bixbyite Y2O3, vanadium at the Y position (site 1 of 2), 1 in every 16 substituted
functional: PBEsol+SOC
total spin magnetic moment of the cell: 2 Bohr magnetons
maximum site-projected spin moment: 1.825 Bohr magnetons
largest single-atom μ_orb (magnitude): 0.248 Bohr magnetons

Fe-Pd-Ni compound Fe4PdNi7 (P-1), (001) surface plane, film 18.4 angstroms in thickness
functional: HSE06 hybrid DFT
work function: 4.85 eV

AgSbHF5 (I4mm)
functional: HLE17
remark: doubtful
orientationally averaged effective hole mass (harmonic average): 1.727 mₑ

cubic double perovskite Sr2AlNbO6, Y at the Nb position, 1 in every 4 substituted
functional: r2SCAN meta-GGA
remark: doubtful
total spin magnetic moment of the cell: 1.999 Bohr magnetons

Hf3TiO8 (Immm)
functional: GGA-PBEsol
mean atomic volume: 11.9 Å³ per atom

Ir-Rh-Co compound Ir8Rh2Co (C2/m), (001) surface plane, film 5.8 angstroms in thickness
functional: r2SCAN+rVV10
surface energy: 3.51 J m-2

L21 HfCo2Ga, neutral Ga vacancy, 32-atom supercell
functional: PBEsol+DMFT
largest local d moment surviving at long times in the paramagnet: 0.343 Bohr magnetons
max. instantaneous d moment: 1.431 Bohr magnetons

Pd-In compound Pd3In (P63/mmc)
functional: r2SCAN meta-GGA
a-axis length: 5.691 Å
lattice parameter c: 4.567 Å
calculated density: 11.26 g/cc
average nearest-neighbour interatomic distance: 2.810 Å
minimum nearest-neighbour distance: 2.807 Å

InGaB2As4 (P1), (010) surface, 5.5 Å film
functional: r2SCAN+rVV10
remark: doubtful: it includes the strain energy of another functional's geometry
surface energy: 0.84 J m-2

Ti2Nb4CN5 (P1), P at the N position (site 1 of 5), 1 in every 15 substituted
functional: GGA-PBEsol
energy of substitution: 2.94 eV

Fr3KBr2Cl2 (Cmmm)
functional: DFT-LDA
electron effective mass: 0.35 mₑ

rubidium copper hafnium telluride (Rb2Cu2HfTe4) (C2/m)
functional: PET-MAD-S 1.6 (machine-learned potential)
formation energy from the elements: -0.86 eV/atom

P2Se (P21/m), S substituting for P (next to 3 P), 1 in 16
functional: vdW-DF
remark: doubtful: it includes the strain energy of another functional's geometry
energy of substitution: 0.48 eV

Ag2HgSiS4 (Pmn21), Au substituting for Hg, 1 in 4
functional: PET-MAD-S 1.6 (machine-learned potential)
energy of substitution: 0.87 eV

V-Pt compound VPt7 (I4/mmm), (100) surface plane, film 9.7 angstroms in thickness
functional: MS1
magnetic moment: 0.05 μ_B/atom

Au-Ag compound Au3Ag (I4/mmm), (100) surface plane, film 8.1 angstroms in thickness
functional: GGA-PBEsol
remark: doubtful
density of electronic states g(E) within roughly 0.2 eV on either side of the Fermi level: 0.328 states/eV per atom

ScZrTiNbC4 (Imma)
functional: r2SCAN+rVV10
formation energy from the elements: -0.87 eV/atom

TiSn4S5Se5, Bi at the S position (site 1 of 5) in a sheet, 1 in every 10 substituted
functional: r2SCAN+rVV10
calculated largest spacing between adjacent energy levels near the Fermi level: 0.490 eV
calculated HOMO-LUMO energy gap ΔEHL: 0.000 eV

CdCuSi2P4 (I-4)
functional: GGA-PBEsol
calculated VBM–CBM gap: 0.00 eV

Y8Au4MgInGa2 (P2/m)
functional: r2SCAN meta-GGA
density of electronic states g(E) within roughly 0.4 eV on either side of the Fermi level: 0.668 states/eV per atom

hafnium titanium niobium nitride (HfTi4NbN6) (P3m1)
functional: GGA-PBEsol
a-axis length: 3.029 Å
lattice parameter c: 14.89 Å

chalcopyrite CuGaTe2 (I-42d), Cl at the Te position, 1 in every 16 substituted
functional: r2SCAN meta-GGA
energy of substitution: 0.69 eV

D019 Ti3Al, Ir at the Ti position, 1 in every 18 substituted
functional: HSE06 hybrid DFT
remark: doubtful: it includes the strain energy of another functional's geometry
energy of substitution: -1.05 eV

La-Ni-In compound LaNiIn (P31m), Cd at the In position, 1 in every 9 substituted
functional: DFT-LDA
density of electronic states g(E) within roughly 0.4 eV on either side of the Fermi level: 0.734 states/eV per atom